Relaxed structures from a DFT study of Ce on Sn's site in Zn2SnO4 (P4122)

They can include metastable forms and reference structures, such as a clean host or a free molecule. Learned potentials proposed many of the starting structures, and made any amorphous part.

A periodic cell (CeO64Sn15Zn32, charge +2), relaxed in HSE06 with forces of up to 0.30 eV/Å left:
112
Lattice="6.133 6.133 -8.6148 6.133 -6.133 -8.6148 -6.133 6.133 -8.6148" pbc="T T T"
Zn 4.795 6.14 -23.725
O 4.553 3.211 -21.647
O 4.586 6.07 -21.626
Zn 6.144 4.744 -21.545
O 7.709 3.18 -21.423
Zn 4.583 7.671 -20.474
O 2.932 4.524 -19.498
O 6.211 4.568 -19.453
O 2.863 1.61 -19.398
Sn 7.554 3.065 -19.38
O 9.033 1.576 -19.278
O 2.94 7.711 -19.3
O 6.135 1.583 -19.23
Zn 4.612 4.662 -18.352
O 1.372 3.066 -17.39
O 7.754 2.973 -17.31
O 1.566 6.196 -17.305
O 1.585 9.002 -17.338
O 7.648 0.116 -17.248
O 10.739 0.118 -17.213
Sn 9.192 1.432 -17.228
Ce 3.041 1.711 -17.21
O 4.565 6.192 -17.158
Sn 3.067 7.537 -17.233
Zn 6.276 1.609 -17.136
O 4.738 3.046 -17.073
Zn 1.514 4.675 -16.107
Zn 1.596 10.424 -15.986
O 0.003 1.586 -15.242
O 9.365 1.576 -15.182
O 3.191 7.71 -15.164
O 5.989 -1.513 -15.078
O 6.03 1.54 -15.135
Sn -1.422 3.066 -15.083
Zn 4.751 6.147 -15.063
Zn -1.383 6.152 -15.08
O -0.065 7.724 -15.13
Sn -1.447 9.205 -15.094
O 9.347 -1.564 -15.011
O 3.268 1.604 -15.039
Sn 4.758 3.116 -14.964
O 3.198 4.518 -14.967
O -0.083 4.572 -15.006
O 6.098 4.598 -14.977
O -0.059 10.69 -15.045
O 3.211 -1.628 -14.883
Zn 4.67 0.021 -14.935
Zn 7.723 1.547 -14
Zn 1.548 7.671 -13.988
Zn 1.536 1.551 -13.93
O 4.573 -2.944 -12.984
Sn 9.222 -1.421 -12.954
Zn 6.137 -1.343 -12.968
O -1.578 3.179 -13.041
O -1.585 6.048 -12.984
O 4.542 6.067 -12.964
O 7.698 -2.89 -12.908
Sn 3.075 -1.469 -12.852
O 1.58 -0.088 -12.859
O 4.547 -0.071 -12.912
O 7.721 -0.066 -12.885
O 4.57 3.245 -12.939
O 7.689 3.191 -12.864
Zn -0.015 4.748 -12.915
Sn 3.043 4.709 -12.897
Zn 6.128 4.795 -12.877
O 1.575 3.211 -12.813
O 1.547 6.068 -12.84
Zn -1.545 7.685 -11.904
Zn 4.565 1.565 -11.808
Zn 4.54 7.679 -11.847
O -3.21 4.503 -10.965
Sn 7.51 -3.016 -10.883
O 6.167 -1.536 -10.875
O 2.912 -1.595 -10.825
Zn 1.377 0.017 -10.765
Zn 7.511 0.015 -10.786
Sn 1.445 3.073 -10.753
Sn 7.574 3.055 -10.792
O 0.058 4.558 -10.804
O 2.917 4.57 -10.838
O 6.278 4.623 -10.767
O 6.236 -4.593 -10.715
O 0.064 1.59 -10.717
O 2.919 1.593 -10.67
O 6.206 1.584 -10.727
Zn 1.34 6.14 -10.74
Zn -1.596 4.296 -9.859
Zn 4.569 -1.497 -9.699
Zn 4.596 4.588 -9.703
Zn 5.966 -4.518 -8.727
O 1.57 0.097 -8.67
O 1.581 2.95 -8.696
O 4.562 0.097 -8.563
Zn 0.001 1.392 -8.607
Zn 6.13 1.395 -8.626
Sn 3.066 1.462 -8.617
O -3.794 5.723 -8.627
O -2.333 5.736 -8.614
O 4.498 -3.157 -8.536
O -1.587 2.87 -8.51
O 4.551 2.951 -8.537
Zn 1.563 -1.499 -7.536
Zn 1.535 4.587 -7.53
O 3.212 1.592 -6.563
O -0.074 1.582 -6.507
O 3.218 -1.595 -6.408
Sn -1.442 3.054 -6.441
Zn 1.566 1.564 -5.426
Sn 3.056 -1.469 -4.382
O 1.586 -0.069 -4.316
Zn 1.473 0.021 -2.292

A periodic cell (CeO64Sn15Zn32), relaxed in HSE06:
112
Lattice="6.133 6.133 -8.6148 6.133 -6.133 -8.6148 -6.133 6.133 -8.6148" pbc="T T T"
Zn 4.754 6.137 -23.699
O 4.541 3.21 -21.638
O 4.558 6.067 -21.593
Zn 6.124 4.749 -21.533
O 7.71 3.201 -21.448
O 2.929 4.547 -19.481
O 2.879 1.589 -19.434
Sn 7.563 3.068 -19.388
O 6.205 4.565 -19.441
O 6.188 1.577 -19.331
O 9.049 1.587 -19.293
O 2.938 7.723 -19.291
Zn 4.589 4.586 -18.303
O 1.487 2.983 -17.356
O 7.715 0.078 -17.281
O 7.726 2.938 -17.325
O 1.57 6.206 -17.288
O 1.582 9.042 -17.327
O 4.702 -0.053 -17.153
O 10.682 0.077 -17.184
Ce 3.066 1.316 -17.232
Zn 6.164 1.406 -17.209
Sn 9.199 1.448 -17.232
O 4.562 6.206 -17.176
Sn 3.066 7.561 -17.233
O 4.644 2.983 -17.109
Zn 1.543 4.586 -16.162
Zn 1.51 10.636 -16.13
O 9.348 1.587 -15.171
O 3.194 7.723 -15.174
O -0.056 1.577 -15.133
O 6.083 1.585 -15.111
Sn -1.432 3.067 -15.078
Sn 4.716 3.085 -15.057
Zn -1.387 6.132 -15.083
Zn 4.749 6.14 -15.075
O -0.081 7.711 -15.131
Sn -1.457 9.198 -15.079
O 3.193 -1.574 -14.992
O 9.331 -1.58 -14.987
Zn 4.807 0.009 -15.019
O 3.253 1.588 -15.03
O 3.203 4.546 -14.983
O -0.073 4.564 -15.024
O 6.077 4.58 -15.008
O -0.092 10.686 -15.009
Zn 1.553 1.561 -13.962
Zn 7.715 1.561 -13.991
Zn 1.547 7.687 -14.003
O 4.526 -2.932 -13.024
O 4.562 -0.082 -12.953
O -1.579 3.201 -13.017
O 4.566 3.227 -12.997
O -1.567 6.056 -12.986
O 4.553 6.071 -12.979
O 7.698 -2.906 -12.854
Sn 3.058 -1.44 -12.925
Zn 6.135 -1.384 -12.923
Sn 9.197 -1.433 -12.927
O 1.565 -0.077 -12.864
O 7.711 -0.062 -12.871
Sn -3.06 4.693 -12.924
Zn 0.007 4.749 -12.931
Sn 3.066 4.7 -12.922
Zn 6.129 4.748 -12.927
O 1.574 6.067 -12.872
O 1.59 3.21 -12.827
O 7.738 3.201 -12.826
Zn -1.555 7.694 -11.888
Zn 4.549 7.694 -11.86
Zn -1.548 1.554 -11.848
Zn 4.586 1.563 -11.85
O 2.923 -1.587 -10.865
O -3.194 4.559 -10.857
O 2.934 4.553 -10.863
Sn 7.549 -3.047 -10.795
O 6.187 -1.553 -10.842
Zn 1.386 -0.001 -10.766
Zn 7.516 0.006 -10.775
Sn 1.456 3.065 -10.771
Sn 7.582 3.071 -10.77
O 6.196 4.546 -10.843
O 0.09 4.553 -10.841
Zn 1.378 6.137 -10.766
O 6.182 -4.548 -10.74
O 0.079 1.578 -10.72
O 2.937 1.586 -10.677
O 6.212 1.579 -10.723
Zn 4.574 -1.549 -9.7
Zn -1.512 4.503 -9.72
Zn 4.583 4.585 -9.695
O 1.575 0.075 -8.667
O 1.586 2.935 -8.71
O -4.704 6.08 -8.698
Zn 6.099 -4.726 -8.642
O 4.557 0.076 -8.568
Zn 0.003 1.383 -8.613
Sn 3.066 1.444 -8.618
Zn 6.129 1.383 -8.622
O 4.539 -3.195 -8.526
O -1.583 2.909 -8.523
O 4.546 2.935 -8.525
Zn 1.558 -1.549 -7.535
Zn 1.548 4.585 -7.54
O 3.195 1.585 -6.558
O -0.08 1.58 -6.512
Sn -1.45 3.071 -6.466
O 3.209 -1.588 -6.37
O -0.065 4.547 -6.393
Zn 1.546 1.563 -5.386
O 1.569 -0.081 -4.283
Zn 1.324 0.008 -2.215

A periodic cell (CeO64Sn15Zn32, charge +1, net moment 1 μB), relaxed in HSE06 with forces of up to 0.11 eV/Å left:
112
Lattice="6.133 6.133 -8.6148 6.133 -6.133 -8.6148 -6.133 6.133 -8.6148" pbc="T T T"
Zn 4.732 6.144 -23.656
O 6.031 4.571 -23.627
O 4.532 3.214 -21.636
O 4.555 6.075 -21.585
O 7.705 3.207 -21.455
Zn 6.124 4.752 -21.534
O 2.922 4.532 -19.47
O 2.859 1.584 -19.421
Sn 7.552 3.077 -19.399
O 6.197 4.572 -19.447
O 6.187 1.576 -19.325
O 9.045 1.601 -19.29
O 2.936 7.713 -19.288
Zn 4.595 4.585 -18.298
O 7.765 0.081 -17.28
O 1.412 2.929 -17.336
O 7.712 2.953 -17.328
O 1.568 6.187 -17.289
O 1.579 9.03 -17.326
O 10.749 0.133 -17.218
Ce 3.098 1.248 -17.232
Zn 6.18 1.406 -17.213
Sn 9.192 1.499 -17.238
O 4.563 6.198 -17.174
Sn 3.065 7.548 -17.229
O 4.613 2.966 -17.12
Zn 1.531 4.6 -16.134
Zn 1.504 10.617 -16.124
O -0.056 1.579 -15.182
O 9.361 1.58 -15.18
O 3.196 7.717 -15.173
O 6.09 1.586 -15.126
Sn -1.449 3.088 -15.074
Sn 4.709 3.08 -15.067
Zn -1.396 6.146 -15.078
Zn 4.754 6.141 -15.076
O -0.082 7.717 -15.131
Sn -1.455 9.205 -15.079
O 3.196 -1.575 -15
O 9.343 -1.55 -14.993
Zn 4.839 0.003 -15.002
O 3.25 1.577 -15.043
O 3.194 4.536 -14.99
O -0.083 4.568 -15.018
O 6.067 4.575 -15.014
Zn 1.573 1.562 -13.963
Zn 7.713 1.559 -13.987
Zn 1.549 7.688 -14.007
O 4.529 -2.934 -13.021
O 4.565 -0.083 -12.952
O -1.58 3.2 -13.021
O 4.566 3.223 -13.008
O -1.573 6.06 -12.981
O 4.558 6.068 -12.977
Sn 3.057 -1.437 -12.936
Zn 6.129 -1.396 -12.918
Sn 9.195 -1.433 -12.924
O 1.562 -0.072 -12.876
O 7.71 -0.069 -12.869
Sn -3.065 4.696 -12.913
Sn 3.067 4.698 -12.928
Zn 6.131 4.732 -12.936
Zn 0.008 4.759 -12.926
O 1.579 6.07 -12.874
O 7.693 -2.918 -12.85
O 1.59 3.209 -12.835
O 7.739 3.198 -12.827
Zn 4.586 1.565 -11.851
Zn -1.556 7.697 -11.886
Zn 4.513 7.692 -11.877
Zn -1.548 1.562 -11.833
O 2.914 -1.581 -10.874
O 2.942 4.559 -10.866
Sn 7.558 -3.051 -10.803
O 6.191 -1.57 -10.835
Zn 1.386 0.005 -10.769
Zn 7.506 0.007 -10.774
Sn 1.461 3.066 -10.776
Sn 7.588 3.06 -10.77
O 6.203 4.538 -10.848
O -3.19 4.557 -10.847
O 0.1 4.557 -10.846
Zn 1.386 6.14 -10.773
O 6.153 -4.562 -10.687
O 0.082 1.583 -10.721
O 2.939 1.589 -10.68
O 6.209 1.577 -10.72
Zn 4.562 -1.52 -9.713
Zn -1.495 4.473 -9.726
Zn 4.596 4.558 -9.728
O 1.576 0.083 -8.67
O 1.587 2.943 -8.714
O -4.713 6.072 -8.697
Zn 6.118 -4.664 -8.634
O 4.555 0.086 -8.565
Zn 0.001 1.383 -8.617
Zn 6.132 1.381 -8.619
Sn 3.064 1.456 -8.619
O 4.53 -3.17 -8.525
O -1.582 2.897 -8.523
O 4.541 2.957 -8.524
O -1.39 6.055 -8.537
Zn 1.547 -1.529 -7.534
Zn 1.547 4.58 -7.541
O 3.195 1.597 -6.558
O -0.079 1.578 -6.515
Sn -1.449 3.068 -6.467
O 3.196 -1.58 -6.362
O -0.055 4.538 -6.387
Zn 1.544 1.553 -5.398
O 1.561 -0.077 -4.267
Zn 1.324 -0.014 -2.211

A periodic cell (CeO64Sn15Zn32, charge +1, net moment 1 μB), relaxed in HSE06 with forces of up to 0.10 eV/Å left:
112
Lattice="6.133 6.133 -8.6148 6.133 -6.133 -8.6148 -6.133 6.133 -8.6148" pbc="T T T"
Zn 4.81 6.149 -23.729
O 4.558 3.218 -21.658
Sn 3.091 4.713 -21.565
O 4.592 6.071 -21.629
Zn 6.146 4.741 -21.546
O 7.706 3.176 -21.417
Zn 4.586 7.672 -20.475
O 2.94 4.529 -19.5
O 6.21 4.571 -19.452
Sn 7.546 3.062 -19.376
O 9.025 1.573 -19.277
O 2.945 7.705 -19.301
O 6.128 1.584 -19.243
Zn 4.618 4.632 -18.324
O 1.265 3.128 -17.435
O 7.76 2.973 -17.31
O 1.563 6.198 -17.31
O 1.581 8.986 -17.342
O 7.64 0.122 -17.247
O 10.743 0.127 -17.216
Sn 9.187 1.433 -17.226
Ce 3.013 1.731 -17.19
O 4.567 6.19 -17.157
Sn 3.068 7.531 -17.234
Zn 6.256 1.627 -17.128
O 4.818 3.086 -17.034
Zn 1.505 4.654 -16.133
Zn 1.601 10.447 -16.013
O 0.013 1.589 -15.234
O 9.374 1.573 -15.181
O 3.186 7.702 -15.165
O 5.979 -1.513 -15.083
O 6.054 1.532 -15.116
Sn -1.413 3.064 -15.088
Zn 4.747 6.134 -15.063
Zn -1.382 6.153 -15.08
O -0.068 7.725 -15.134
Sn -1.446 9.21 -15.099
O -0.056 10.691 -15.051
O 9.349 -1.559 -15.015
Zn 4.641 0.026 -14.951
Sn 4.761 3.102 -14.953
O 3.189 4.52 -14.966
O -0.084 4.578 -15.004
O 6.1 4.6 -14.951
O 3.195 -1.651 -14.869
O 3.314 1.6 -14.915
Zn 7.726 1.547 -14.002
Zn 1.546 7.672 -13.988
Zn 1.572 1.551 -13.928
O 4.565 -2.955 -12.986
Zn 6.144 -1.338 -12.983
O -1.573 3.175 -13.047
O -1.584 6.044 -12.992
O 4.532 6.072 -12.964
O 7.689 -2.871 -12.931
O 4.552 -0.086 -12.903
O 7.733 -0.06 -12.888
O 7.698 3.183 -12.862
O 4.584 3.266 -12.917
Zn -0.017 4.748 -12.912
Sn 3.043 4.709 -12.9
Zn 6.123 4.799 -12.866
Sn 3.079 -1.474 -12.847
O 1.579 -0.095 -12.85
O 1.572 3.218 -12.803
O 1.544 6.069 -12.839
Zn -1.585 7.686 -11.897
Zn 4.569 1.564 -11.824
Zn 4.535 7.677 -11.846
O -3.19 4.483 -10.978
Sn 7.509 -3.025 -10.896
O 6.163 -1.53 -10.908
O -3.31 7.742 -10.886
O 2.911 -1.601 -10.821
Zn 1.377 0.014 -10.764
Zn 7.514 0.005 -10.789
Sn 7.583 3.057 -10.793
O 0.058 4.557 -10.799
O 2.918 4.574 -10.835
O 6.292 4.63 -10.76
O 6.213 -4.598 -10.739
O 0.068 1.59 -10.714
O 2.921 1.595 -10.67
O 6.209 1.585 -10.734
Sn 1.445 3.077 -10.748
Zn 1.328 6.147 -10.739
Zn -1.596 4.324 -9.83
Zn 4.586 -1.502 -9.71
Zn 4.605 4.598 -9.708
Zn 5.97 -4.491 -8.747
O 1.57 0.096 -8.665
O 1.584 2.95 -8.693
O -3.784 5.664 -8.654
O 4.564 0.098 -8.569
Zn -0.002 1.39 -8.602
Zn 6.133 1.396 -8.632
Sn 3.067 1.459 -8.618
O -2.316 5.688 -8.576
O 4.481 -3.153 -8.536
O -1.581 2.853 -8.507
O 4.549 2.953 -8.54
Zn 1.549 -1.506 -7.527
Zn 1.528 4.595 -7.526
O 3.212 1.595 -6.565
O -0.077 1.579 -6.502
O 3.219 -1.6 -6.411
Sn -1.45 3.052 -6.439
Zn 1.564 1.564 -5.413
Sn 3.055 -1.474 -4.385
O 1.583 -0.082 -4.327
Zn 1.505 0.033 -2.282

A periodic cell (CeO64Sn15Zn32, charge +2), relaxed in DD-RSH-CAM with forces of up to 0.10 eV/Å left:
112
Lattice="6.133 6.133 -8.6148 6.133 -6.133 -8.6148 -6.133 6.133 -8.6148" pbc="T T T"
Zn 4.784 6.141 -23.725
O 4.546 3.214 -21.66
O 4.578 6.052 -21.62
Zn 6.143 4.736 -21.543
O 7.717 3.183 -21.413
Zn 4.588 7.666 -20.475
O 2.932 4.514 -19.508
O 2.86 1.614 -19.392
Sn 7.565 3.069 -19.381
O 6.228 4.566 -19.448
O 9.032 1.588 -19.268
O 2.94 7.72 -19.288
O 6.155 1.594 -19.238
Zn 4.623 4.671 -18.351
O 1.391 3.044 -17.402
O 7.764 2.976 -17.323
O 1.573 6.211 -17.301
O 1.593 9.003 -17.348
O 7.66 0.135 -17.246
O 10.73 0.136 -17.215
Sn 9.194 1.446 -17.229
Ce 3.048 1.712 -17.217
O 4.557 6.209 -17.162
Sn 3.066 7.546 -17.232
Zn 6.294 1.63 -17.13
O 4.726 3.029 -17.06
Zn 1.503 4.679 -16.11
Zn 1.6 10.433 -15.994
O -0.021 1.595 -15.23
O 9.365 1.588 -15.193
O 3.19 7.72 -15.176
O 5.98 -1.525 -15.069
O 6.018 1.547 -15.133
O 3.271 1.61 -15.054
Sn -1.433 3.07 -15.081
Zn 4.739 6.145 -15.063
Zn -1.396 6.153 -15.082
O -0.082 7.729 -15.13
Sn -1.452 9.209 -15.094
O 9.35 -1.57 -14.999
Sn 4.748 3.11 -14.96
O 3.199 4.509 -14.955
O -0.1 4.568 -15.011
O 6.077 4.587 -14.977
O -0.07 10.685 -15.045
O 3.211 -1.636 -14.877
Zn 4.667 0.019 -14.917
Zn 7.721 1.54 -13.994
Zn 1.542 7.666 -13.987
Zn 1.535 1.548 -13.927
O 4.561 -2.946 -12.998
Zn 6.136 -1.362 -12.961
Sn 9.22 -1.431 -12.953
O -1.586 3.182 -13.05
O 4.559 3.242 -12.95
O -1.591 6.032 -12.984
O 4.537 6.049 -12.963
O 7.707 -2.892 -12.897
Sn 3.074 -1.478 -12.857
O 1.587 -0.104 -12.86
O 4.542 -0.092 -12.909
O 7.726 -0.084 -12.886
Zn -0.014 4.739 -12.917
Sn 3.044 4.7 -12.896
Zn 6.127 4.774 -12.885
O 1.584 3.214 -12.801
O 7.702 3.189 -12.85
O 1.554 6.05 -12.845
Zn -1.542 7.682 -11.911
Zn 4.543 7.672 -11.854
Zn 4.571 1.557 -11.804
O -3.212 4.497 -10.971
Sn 7.519 -3.021 -10.887
O 6.186 -1.547 -10.873
O 2.914 -1.601 -10.84
Zn 1.392 0.018 -10.764
Zn 7.524 0.012 -10.785
Sn 1.45 3.075 -10.753
Sn 7.582 3.056 -10.791
O 0.069 4.552 -10.803
O 2.914 4.563 -10.849
O 6.286 4.611 -10.776
O 6.247 -4.585 -10.716
O 0.08 1.596 -10.717
O 2.919 1.604 -10.659
O 6.224 1.587 -10.727
Zn 1.349 6.141 -10.74
Zn -1.601 4.304 -9.851
Zn 4.572 -1.49 -9.701
Zn 4.6 4.594 -9.702
Zn 5.954 -4.499 -8.729
O 1.577 0.116 -8.665
O 1.588 2.949 -8.709
O 4.555 0.116 -8.568
Zn -0.001 1.404 -8.606
Zn 6.132 1.406 -8.627
Sn 3.066 1.472 -8.617
O -3.785 5.742 -8.623
O -2.341 5.75 -8.613
O 4.492 -3.155 -8.524
O -1.595 2.87 -8.5
O 4.544 2.95 -8.524
Zn 1.559 -1.491 -7.533
Zn 1.531 4.593 -7.531
O 3.213 1.603 -6.574
O -0.092 1.586 -6.506
O 3.216 -1.601 -6.393
Sn -1.451 3.055 -6.442
Zn 1.56 1.557 -5.429
Sn 3.057 -1.478 -4.376
O 1.589 -0.091 -4.321
Zn 1.472 0.019 -2.312

A periodic cell (CeO64Sn15Zn32, charge +1, net moment 1 μB), relaxed in DD-RSH-CAM with forces of up to 0.12 eV/Å left:
112
Lattice="6.133 6.133 -8.6148 6.133 -6.133 -8.6148 -6.133 6.133 -8.6148" pbc="T T T"
Zn 4.801 6.149 -23.731
O 4.55 3.221 -21.669
Sn 3.09 4.705 -21.566
O 4.585 6.054 -21.628
Zn 6.145 4.732 -21.545
O 7.714 3.177 -21.408
Zn 4.592 7.666 -20.476
O 2.82 1.618 -19.495
O 2.939 4.525 -19.514
Sn 7.558 3.066 -19.378
O 6.229 4.568 -19.449
O 6.152 1.596 -19.25
O 9.025 1.584 -19.266
O 2.946 7.715 -19.29
Zn 4.629 4.639 -18.322
O 1.274 3.128 -17.45
O 1.588 8.984 -17.351
O 7.767 2.978 -17.321
O 1.569 6.215 -17.308
O 7.652 0.141 -17.245
O 10.732 0.147 -17.219
Sn 9.187 1.449 -17.227
Ce 3.004 1.72 -17.181
O 4.561 6.206 -17.159
Sn 3.068 7.538 -17.234
Zn 6.267 1.649 -17.129
O 4.804 3.081 -17.027
Zn 1.491 4.662 -16.138
Zn 1.605 10.439 -16.01
O -0.007 1.603 -15.23
O 9.374 1.584 -15.192
O 3.186 7.71 -15.176
O 5.971 -1.527 -15.072
O 6.041 1.542 -15.118
Sn -1.425 3.069 -15.087
Zn 4.736 6.133 -15.063
Zn -1.396 6.155 -15.08
O -0.084 7.731 -15.133
Sn -1.452 9.212 -15.099
O -0.068 10.683 -15.051
O 9.352 -1.565 -15.004
Sn 4.75 3.1 -14.956
O 3.189 4.512 -14.954
O -0.102 4.575 -15.007
O 6.082 4.591 -14.955
O 3.197 -1.661 -14.859
Zn 4.643 0.021 -14.93
O 3.318 1.597 -14.914
Zn 7.721 1.542 -14
Zn 1.54 7.665 -13.986
Zn 1.569 1.547 -13.919
O -1.58 3.177 -13.056
O 4.555 -2.957 -12.998
Zn 6.144 -1.354 -12.974
O -1.591 6.03 -12.991
O 4.527 6.054 -12.964
O 7.697 -2.873 -12.92
O 4.548 -0.105 -12.897
O 7.738 -0.075 -12.891
O 4.575 3.262 -12.932
Zn -0.016 4.739 -12.914
Sn 3.044 4.699 -12.9
Zn 6.124 4.782 -12.875
Sn 3.078 -1.484 -12.85
O 1.586 -0.111 -12.848
O 1.579 3.22 -12.791
O 7.709 3.183 -12.85
O 1.552 6.05 -12.841
Zn -1.582 7.685 -11.899
Zn 4.54 7.67 -11.851
Zn 4.575 1.559 -11.821
O -3.193 4.478 -10.985
Sn 7.517 -3.024 -10.898
O 6.179 -1.535 -10.906
O 2.913 -1.606 -10.835
Zn 1.39 0.016 -10.763
Zn 7.526 0.006 -10.791
Sn 7.591 3.058 -10.792
O 0.07 4.55 -10.798
O 2.917 4.566 -10.847
O 6.301 4.618 -10.77
O 6.225 -4.588 -10.741
O 0.084 1.596 -10.715
O 2.921 1.606 -10.659
O 6.226 1.591 -10.735
Sn 1.451 3.079 -10.747
Zn 1.338 6.147 -10.738
Zn -1.6 4.321 -9.828
Zn 4.587 -1.491 -9.712
Zn 4.61 4.606 -9.708
Zn 5.956 -4.467 -8.752
O 1.577 0.115 -8.663
O 1.591 2.952 -8.704
O 4.557 0.117 -8.571
Zn -0.003 1.401 -8.602
Zn 6.134 1.408 -8.632
Sn 3.067 1.472 -8.618
O -3.773 5.654 -8.649
O -2.321 5.678 -8.566
O 4.473 -3.146 -8.525
O -1.588 2.85 -8.497
O 4.543 2.954 -8.529
Zn 1.547 -1.497 -7.526
Zn 1.524 4.603 -7.526
O 3.212 1.605 -6.576
O -0.094 1.583 -6.501
O 3.217 -1.604 -6.396
Sn -1.457 3.051 -6.44
Zn 1.558 1.559 -5.417
Sn 3.058 -1.482 -4.381
O 1.588 -0.1 -4.332
Zn 1.508 0.031 -2.3

A periodic cell (CeO64Sn15Zn32), relaxed in DD-RSH-CAM with forces of up to 0.12 eV/Å left:
112
Lattice="6.133 6.133 -8.6148 6.133 -6.133 -8.6148 -6.133 6.133 -8.6148" pbc="T T T"
Zn 4.742 6.137 -23.698
O 4.533 3.208 -21.649
O 4.553 6.049 -21.591
Zn 6.124 4.737 -21.534
O 7.718 3.201 -21.438
O 2.927 4.538 -19.492
O 2.877 1.596 -19.422
Sn 7.573 3.069 -19.388
O 6.223 4.56 -19.44
O 6.208 1.583 -19.332
O 9.049 1.596 -19.283
O 2.938 7.731 -19.28
Zn 4.597 4.593 -18.302
O 1.486 2.986 -17.37
O 7.724 0.093 -17.279
O 7.736 2.939 -17.335
O 1.575 6.224 -17.287
O 1.588 9.044 -17.337
O 4.7 -0.032 -17.154
O 10.674 0.093 -17.186
Ce 3.066 1.322 -17.232
Zn 6.177 1.419 -17.205
Sn 9.199 1.457 -17.232
O 4.557 6.225 -17.177
Sn 3.066 7.572 -17.233
O 4.645 2.986 -17.096
Zn 1.535 4.593 -16.163
Zn 1.5 10.641 -16.132
O 9.349 1.595 -15.182
O 3.193 7.731 -15.185
O -0.076 1.583 -15.132
O 6.072 1.59 -15.104
Sn -1.441 3.068 -15.077
Sn 4.713 3.085 -15.056
Zn -1.399 6.132 -15.083
Zn 4.737 6.14 -15.075
O -0.097 7.716 -15.129
Sn -1.466 9.197 -15.079
O 3.193 -1.583 -14.982
O 9.33 -1.589 -14.975
Zn 4.805 0.006 -15.014
O 3.255 1.596 -15.043
O 3.205 4.537 -14.972
O -0.091 4.56 -15.026
O 6.062 4.576 -15.007
O -0.11 10.679 -15.011
Zn 1.548 1.556 -13.961
Zn 7.714 1.555 -13.988
Zn 1.542 7.68 -14.003
O 4.518 -2.933 -13.035
O 4.558 -0.099 -12.952
O -1.587 3.201 -13.027
O 4.56 3.226 -13.008
O -1.572 6.04 -12.984
O 4.547 6.053 -12.978
Sn 3.058 -1.449 -12.926
Zn 6.135 -1.397 -12.923
Sn 9.198 -1.443 -12.926
O 1.571 -0.093 -12.866
O 7.717 -0.08 -12.872
Sn -3.06 4.684 -12.923
Zn 0.007 4.737 -12.931
Sn 3.066 4.69 -12.923
Zn 6.129 4.736 -12.927
O 1.579 6.049 -12.874
O 7.704 -2.907 -12.843
O 1.598 3.208 -12.816
O 7.746 3.201 -12.815
Zn -1.549 7.689 -11.889
Zn 4.551 7.688 -11.862
Zn -1.543 1.548 -11.848
Zn 4.592 1.557 -11.849
O 2.923 -1.594 -10.877
O 2.934 4.544 -10.875
O -3.194 4.55 -10.867
Sn 7.552 -3.047 -10.796
O 6.202 -1.557 -10.844
Zn 1.398 -0.001 -10.767
Zn 7.527 0.006 -10.774
Sn 1.465 3.064 -10.771
Sn 7.591 3.07 -10.77
O 0.108 4.546 -10.839
O 6.211 4.539 -10.844
Zn 1.39 6.137 -10.767
O 6.193 -4.543 -10.745
O 0.096 1.583 -10.721
O 2.937 1.594 -10.667
O 6.229 1.584 -10.725
Zn 4.579 -1.541 -9.701
Zn -1.501 4.508 -9.718
Zn 4.588 4.59 -9.696
O 1.58 0.093 -8.666
O 1.595 2.936 -8.721
O -4.702 6.1 -8.697
Zn 6.087 -4.713 -8.646
O 4.551 0.093 -8.569
Zn 0.003 1.396 -8.613
Zn 6.129 1.396 -8.622
Sn 3.066 1.454 -8.618
O 4.529 -3.193 -8.516
O -1.589 2.911 -8.513
O 4.538 2.935 -8.514
Zn 1.553 -1.542 -7.535
Zn 1.544 4.59 -7.539
O 3.195 1.594 -6.569
O -0.098 1.585 -6.511
Sn -1.459 3.07 -6.465
O 3.208 -1.595 -6.358
O -0.08 4.539 -6.392
Zn 1.54 1.556 -5.387
O 1.573 -0.098 -4.283
Zn 1.326 0.005 -2.221
